compound	symmetry	case	theory	remark	result
Ni2AuCd	P4/mmm	-	LDA	doubtful: the average over energy may be far from the value at the Fermi level itself, and can even change the other way	density of states within about 0.2 eV of the Fermi level 0.937 states/eV per atom
ZnSc4C2S	P-6m2	-	PBEsol	-	density of states within about 0.2 eV of the Fermi level 0.780 states/eV per atom; shear modulus (Hill average) 31.14 GPa; Young's modulus (Hill average) 82.89 GPa; elastic constant C11 197.1 GPa; elastic constant C12 64.23 GPa; elastic constant C13 60.27 GPa
MoPt2Au2	P-3m1	+2% uniaxial strain along [1-100]	HISS	-	density of states within about 0.2 eV of the Fermi level 0.512 states/eV per atom; energy relative to the unstrained cell 3.877 meV/atom; uniaxial stress, positive in tension 1.691 GPa
Sc3Pt2Sn3	P-62m	-	GAM	-	density of states within about 0.2 eV of the Fermi level 0.540 states/eV per atom
SrPdAg4	P-6m2	-	optB88-vdW	-	density of states within about 0.2 eV of the Fermi level 0.277 states/eV per atom
Ti3MoSi2	Fmm2	+2% uniaxial strain along [010]	PBEsol	-	density of states within about 0.2 eV of the Fermi level 0.786 states/eV per atom; energy relative to the unstrained cell 5.310 meV/atom; uniaxial stress, positive in tension 5.552 GPa
Zr2Nb2CB3	Cmmm	-	optB88-vdW	-	density of states within about 0.2 eV of the Fermi level 0.259 states/eV per atom
RhNiP	F-43m	on the lattice of CuNiP	HSE06	-	density of states within about 0.2 eV of the Fermi level 0.328 states/eV per atom; largest spin moment on one atom 0.000 μB
TiW3	Immm	-	PBEsol	-	density of states within about 0.2 eV of the Fermi level 0.722 states/eV per atom; mean Fermi velocity 4.600 10⁵ m/s
V5Cu	Cmmm	-	HSE06	-	density of states within about 0.2 eV of the Fermi level 0.668 states/eV per atom
YTiPO	P4/nmm	on the lattice of YRuPO	HSE06	-	density of states within about 0.2 eV of the Fermi level 0.302 states/eV per atom
HfZrMoCu	F-43m	-	PBEsol	-	density of states within about 0.2 eV of the Fermi level 0.705 states/eV per atom; mean Fermi velocity 4.243 10⁵ m/s; shear modulus (Hill average) 59.43 GPa; Young's modulus (Hill average) 158.0 GPa; elastic constant C11 215.1 GPa; elastic constant C12 124.0 GPa
ZrPd5Ga	P4/mmm	-	SCAN+rVV10	-	density of states within about 0.2 eV of the Fermi level 0.160 states/eV per atom
NbRuCu2	P4/mmm	on the lattice of NbRuIr2	LDA	-	density of states within about 0.2 eV of the Fermi level 0.702 states/eV per atom; mean Fermi velocity 3.479 10⁵ m/s
AlZn3	R-3m	-3% biaxial strain in the (0001) plane	HSE06	doubtful: it relaxed to a cell whose proportions differ from the given one's by over 8%	density of states within about 0.2 eV of the Fermi level 0.248 states/eV per atom; mean Fermi velocity 14.92 10⁵ m/s; energy relative to the unstrained cell 5.608 meV/atom; mean in-plane stress, positive in tension -2.552 GPa
Ni3Ge	P6_3/mmc	-	HSE06	-	density of states within about 0.2 eV of the Fermi level 0.348 states/eV per atom